Calculated properties

compound; symmetry; system; method; remark; result
TiVSi4; P21/m; -; r2SCAN meta-GGA; -; density of states N(E) averaged over approximately EF ± 0.4 eV 0.437 states/eV per atom
KCo₂In₉; P6/mmm, hexagonal; +1.5% biaxial strain parallel to (101̄0); AM05; -; density of states N(E) averaged over approximately EF ± 0.4 eV 0.375 states/eV per atom
ordered ZrS₀.₂₅Se₁.₂₅Te₀.₅; Pm, monoclinic; -; PBE+D3(BJ); -; density of states N(E) averaged over approximately EF ± 0.4 eV 0.456 states/eV per atom
RhCo; Fd3̄m, cubic; -; RPBE; -; "density of states N(E) averaged over approximately EF ± 0.4 eV 1.323 states/eV per atom; spin polarisation of the electronic states near the Fermi level -36.72 %; largest single-site spin moment (m_max) 1.941 Bohr magnetons"
La₂Ag₃Pd₃Al₄; Amm2, orthorhombic; -2.4% biaxial strain parallel to (100); r2SCAN meta-GGA; -; "density of states N(E) averaged over approximately EF ± 0.4 eV 0.462 states/eV per atom; strain energy per atom 12.05 meV atom⁻¹; average in-plane stress (σxx + σyy)/2 (tensile > 0) -4.405 GPa"
Mn3PtO; P-4m2; +1.6% uniaxial strain along [110]; r2SCAN meta-GGA; -; "density of states N(E) averaged over approximately EF ± 0.4 eV 0.393 states/eV per atom; largest single-site spin moment (m_max) 4.093 Bohr magnetons; strain energy per atom 1.722 meV atom⁻¹; uniaxial stress (+ tensile, − compressive) 2.560 GPa"
Sn3Si3C4Ge2; Cm; +1% biaxial strain in the (001) plane; DFT (PBEsol); -; "density of states N(E) averaged over approximately EF ± 0.4 eV 0.128 states/eV per atom; strain energy per atom 1.975 meV atom⁻¹; average in-plane stress (σxx + σyy)/2 (tensile > 0) 1.996 GPa"
W₃VS₂Se₆; P3m1, trigonal; -; PBE+D3(BJ); -; "density of states N(E) averaged over approximately EF ± 0.4 eV 0.144 states/eV per atom; spin polarisation of the electronic states near the Fermi level -16.71 %; largest single-site spin moment (m_max) 0.797 Bohr magnetons"
ordered NiGe₀.₃₇₅Si₀.₆₂₅; Pm, monoclinic; -; DFT-LDA; -; density of states N(E) averaged over approximately EF ± 0.4 eV 0.283 states/eV per atom
Cr₅P₄I₄; P3m1, trigonal; +3% biaxial strain parallel to (0001); DFT (PBEsol); -; "density of states N(E) averaged over approximately EF ± 0.4 eV 0.330 states/eV per atom; spin polarisation of the electronic states near the Fermi level 45.05 %; largest single-site spin moment (m_max) 2.588 Bohr magnetons; strain energy per atom 14.42 meV atom⁻¹; average in-plane stress (σxx + σyy)/2 (tensile > 0) 3.526 GPa"
CsW2S6; Fd-3m; -; DFT (PBEsol); doubtful; density of states N(E) averaged over approximately EF ± 0.4 eV 0.473 states/eV per atom
TaSSe; R3m, rhombohedral; -; PBE+D3(BJ); -; density of states N(E) averaged over approximately EF ± 0.4 eV 0.464 states/eV per atom
ZrGa₁₂; Fm3̄m, cubic; -; DFT (PBEsol); -; density of states N(E) averaged over approximately EF ± 0.4 eV 0.393 states/eV per atom
ordered Hf₀.₆Zr₀.₄STe; P3m1, trigonal; -; PBE+D3(BJ); doubtful; density of states N(E) averaged over approximately EF ± 0.4 eV 0.262 states/eV per atom
Sb₄AlGaN₃P₃; P3m1, trigonal; -; PW91; -; density of states N(E) averaged over approximately EF ± 0.4 eV 0.234 states/eV per atom
Zr₃TaS₈; P2/m, monoclinic; -; DFT (PBE); doubtful: the average over energy may be far from the value at the Fermi level itself, and can even change the other way; density of states N(E) averaged over approximately EF ± 0.4 eV 0.275 states/eV per atom
LiAlMn₄Se₈; F4̄3m, cubic; -; WC; not the ground state; "density of states N(E) averaged over approximately EF ± 0.4 eV 0.516 states/eV per atom; spin polarisation of the electronic states near the Fermi level 29.77 %; largest single-site spin moment (m_max) 3.601 Bohr magnetons"
Ta₂Mo₄CN₅; P3m1, trigonal; -2% biaxial strain parallel to (0001); DFT-LDA; -; density of states N(E) averaged over approximately EF ± 0.4 eV 0.367 states/eV per atom
PbSiCSn; P3m1, trigonal; -; r2SCAN meta-GGA; -; density of states N(E) averaged over approximately EF ± 0.4 eV 0.305 states/eV per atom
Co₃NiSi₈; Pm3̄m, cubic; -; SCAN; -; density of states N(E) averaged over approximately EF ± 0.4 eV 0.275 states/eV per atom
Ba2CuWO6; I4/mmm; -; DFT (PBE); -; "density of states N(E) averaged over approximately EF ± 0.4 eV 0.222 states/eV per atom; spin polarisation of the electronic states near the Fermi level -63.04 %; largest single-site spin moment (m_max) 0.598 Bohr magnetons"
Ba₃Mg₂Hf₃Bi₁₀; Amm2, orthorhombic; -; DFT (PBE); -; density of states N(E) averaged over approximately EF ± 0.4 eV 0.615 states/eV per atom
TiCrAlC; P3m1, trigonal; +3% axial strain along [0001] at fixed cross-section; DFT (PBEsol); -; "density of states N(E) averaged over approximately EF ± 0.4 eV 0.641 states/eV per atom; strain energy per atom 10.09 meV atom⁻¹; uniaxial stress (+ tensile, − compressive) 8.749 GPa"
BaTaO₃; P6₃/mmc, hexagonal; -; DFT (PBEsol); -; density of states N(E) averaged over approximately EF ± 0.4 eV 0.221 states/eV per atom
WMo₆CrN₈; Pm, monoclinic; +2% (001) biaxial strain, out-of-plane dimension fixed; DFT (PBE); -; density of states N(E) averaged over approximately EF ± 0.4 eV 0.489 states/eV per atom
La₂ScTl₉; P3̄m1, trigonal; -; DFT (PBE); -; density of states N(E) averaged over approximately EF ± 0.4 eV 0.528 states/eV per atom
La₃Pt₃Sb₄; I4̄3d, cubic; -; optB88-vdW; -; density of states N(E) averaged over approximately EF ± 0.4 eV 0.797 states/eV per atom
Ba₂FeNbO₆; P4/mmm, tetragonal; magnetic moments reversed on every other (001) plane; r2SCAN meta-GGA; -; "density of states N(E) averaged over approximately EF ± 0.4 eV 0.108 states/eV per atom; largest single-site spin moment (m_max) 4.030 Bohr magnetons"
MgV₂O₄; I4₁/amd, tetragonal; +1% biaxial strain parallel to (001); vdW-DF-cx; -; density of states N(E) averaged over approximately EF ± 0.4 eV 0.651 states/eV per atom
Ti2TaNbSe8; C2/m; -; revPBE; doubtful; density of states N(E) averaged over approximately EF ± 0.4 eV 0.531 states/eV per atom
CoCuSb₆; Pmn2₁, orthorhombic; uniaxially strained by +3% along [010]; PBE+D3(BJ); -; "density of states N(E) averaged over approximately EF ± 0.4 eV 0.510 states/eV per atom; strain energy per atom 2.843 meV atom⁻¹; uniaxial stress (+ tensile, − compressive) 1.433 GPa"
W₂MoReS₈; Imm2, orthorhombic; uniaxially strained by -1.2% along [100]; PBE+D3(BJ); -; "density of states N(E) averaged over approximately EF ± 0.4 eV 0.224 states/eV per atom; strain energy per atom 1.498 meV atom⁻¹; uniaxial stress (+ tensile, − compressive) -2.388 GPa"